Calculated properties

[DFT (r2SCAN)] single Mo impurity atom in densified SiO2 glass, charge +1 e, most stable site in each amorphous cell, cell-averaged (remark: the glass is a bond-switching model): Bader charge of Mo = 1.20 e, net spin moment = 4 μB
[PBEsol ΔSCF on r²SCAN+rVV10 geometries] clean monoclinic ZrO2(001) surface, Mo atom (in ClMoO2; bonded to 2 O and Cl, and to 2 O of the surface) of reacted MoO2Cl2 (split into ClMoO2 (on O and Zr) and Cl (on Zr)), adsorption density 0.93 nm⁻² (remark: its lab check passed, but had no case like this; the surface is metastable, as it has a lower form; its calibration, in a metal, may not carry over; other products may be lower; less sure, as electrons probably drifted into a level that the hole pulls down; functionals disagree widely; less sure for a transition metal in a compound): core-level Mo 3d5/2 binding energy (from the vacuum level of the adsorbate-free surface, calibrated to one measured line) = 237.79 eV
[hybrid DFT (HSE06)] an O vacancy with added N near the interface of amorphous HfO2 on amorphous SiO2 (model 2), 1.0 Å into the amorphous HfO2 from interface 1 (remark: one site in one model): net spin moment (charge state +1) = 0.00 μB, length of the N atom's shortest bond, to O (charge state +1) = 1.496 Å, intrinsic atomic orbital (IAO) charge of the N atom (charge state +1) = -0.58 e
[HSE06 at r²SCAN's lattice] cubic Y2O3 in Ia-3, cubic, defect pair of Y-site Ca and O-site N, charge +1, C1 symmetry, local vibrational mode: the only one, mainly a stretch of O-N (remark: its lab check passed, but had no case like this): harmonic wavenumber = 1065 cm-1
[PBEsol on rescaled r²SCAN geometries] Pd1 Si1 in Pnma, orthorhombic, free-standing 0.47 nm diameter [010] nanowire, 4 atoms per unit cell, composition Pd2Si2, T = 300 K, transport along the wire axis (remark: not checked against measurements; gapped, so only thermal carriers conduct and the value is very unsure): ballistic conductance = 0.221 G₀, ballistic conductance per cross-sectional area = 0.101 ×10¹⁵ S/m², ratio to the bulk's ballistic conductance per area = 0.202, ratio to the bulk's conductivity (at the same constant relaxation time) = 0.134
[RPBE on r²SCAN+rVV10 geometries] ferroelectric o-phase (Pca21) Hf0.5Zr0.5O2 (001) layer between two grounded W (110) contacts, 8 cation planes thick, ordered alloy, bcc W strained to fit the film, abrupt single-domain model, polarization counted from cubic fluorite, with Hf in place of all the outermost cations at its top interface, polarized toward the top interface (remark: the same calculation in HSE06 missed its lab check): electron barrier (interface that the polarization points away from) = 1.34 eV, electron barrier (interface that the polarization points toward) = 1.76 eV, hole barrier (interface that the polarization points away from) = 2.82 eV, hole barrier (interface that the polarization points toward) = 2.41 eV
[binary-encounter-Bethe (BEB) theory on G0W0 levels//ωB97X-D3(BJ)] gaseous As(SiH3), name: (silyl)arsenic (remark: not checked against measurements): electron-impact ionization rate coefficient (Maxwellian electrons, kT = 2 eV) = 4.7e-16 m³/s, electron-impact ionization rate coefficient (Maxwellian electrons, kT = 3 eV) = 3.3e-15 m³/s, electron-impact ionization rate coefficient (Maxwellian electrons, kT = 5 eV) = 1.9e-14 m³/s, electron-impact ionization rate coefficient (Maxwellian electrons, kT = 10 eV) = 8.2e-14 m³/s
[one-shot HSE06 on r²SCAN+rVV10 orbitals and geometries] Pca2_1 Hf0.5Zr0.5O2 (011) slab in vacuum (8 cation layers), polarization along the c axis, alternating Hf/Zr layers, bare surfaces (remark: this method missed its lab check; it may have no barrier to the lower form; only metastable; the k-mesh can miss a band edge): ionisation energy (from the bulk band edge, polarization's positive face) = 6.13 eV, ionisation energy (from the bulk band edge, polarization's negative face) = 7.87 eV
[LAK on r²SCAN geometries] amorphous In-Zn oxide (In:Zn = 1:5), Zn atom (bonded to 4 O; 2.90 Å from the defect) at interstitial H (charge +1; as a hydroxyl; nearest metals Zn at 2.2 Å, Zn at 2.4 Å, Zn at 2.6 Å, Zn at 2.7 Å and In at 2.8 Å) (remark: such values missed their lab check; a learned potential made the glass): quadrupole coupling C_Q of ⁶⁷Zn = -21.1 MHz
[optB86b-vdW on r²SCAN geometries] Si2 Zr1 in Cmcm, orthorhombic, Zr-site Os (remark: not checked against measurements): solution energy (against bulk Os and bulk Zr) = 3.39 eV
[RPBE] homoepitaxial Ru adatom at the A step of Ru(0001) (square microfacet, Sb in every third edge site) (remark: the same calculation in r2SCAN+rVV10 missed its lab check on barriers; the adatom is metastable, as it's lower once it enters or rearranges the surface; functionals disagree on its spin; the added element's arrangement is assumed): barrier for descending the step by exchange, from its upper edge = 0.448 eV, Ehrlich-Schwoebel barrier by exchange (descent saddle less terrace saddle) = 0.023 eV
[hybrid DFT (HSE06)] H interstitial near the interface of fully strained In0.5Ga0.5As on InP(001), 3.4 Å into the InP layer from interface 1, coordination 1 P (q = +1) and 1 In (q = -1) (remark: one site in one model; one charge is only metastable; its depth differs with its charge; this method missed its lab check; includes rebonding): vertical level above valence band of In0.5Ga0.5As (charge 0 to +1) = 0.43 eV, relaxation energy after the vertical transition (charge 0 to +1) = 0.70 eV, mass-weighted displacement ΔQ between the charge states (+1/0) = 9.6 amu^½ Å
[DFT (PBEsol)] Mg/Zr co-substituted wurtzite Al0.75Sc0.25N with cation-site fractions of 8.33% Mg and 8.33% Zr, no applied stress, one quasirandom Al28Sc12Zr4Mg4N48 supercell, single-domain homogeneous reversal by way of the h-BN-type structure (remark: not checked against measurements): switching barrier = 28.7 meV per formula unit, energy of the reversed state relative to the start, with the dopants left in place = 4.6 meV per formula unit, spontaneous polarization (half the charge switched along c) = 100.4 μC/cm²
[RPBE//r²SCAN+rVV10] SnF4 bulk phase in I4/mmm, etch reaction SnF4(s) + 2 CF3COOH(g) → SnF2(CF3COO)2(g) + 2 HF(g) (remark: only r2SCAN+rVV10 has a lab check's verdict): overall reaction energy per atom removed = 0.40 eV
[r²SCAN on HSE06 geometries] α-Al2O3 in R-3c, rhombohedral, defect pair of Al-site La and Al-site La, charge +1, spin 1/2, about C1 symmetry, nucleus: Al with 6 O at 1.85 to 1.99 Å, 1.87 Å from the atom with the most spin: quadrupole coupling eQVzz/h of ²⁷Al = 2.53 MHz, net spin on the atom (in its Voronoi cell) = -0.005 electrons
[r²SCAN with semicore states] a-InZnO (In:Zn = 2:1), In atom (bonded to 6 O at 2.08 to 2.42 Å), undefected host, quenched structure no. 5 (remark: such values missed their lab check, which had only other elements; a learned potential made the glass): quadrupole coupling C_Q of ¹¹⁵In = -171 MHz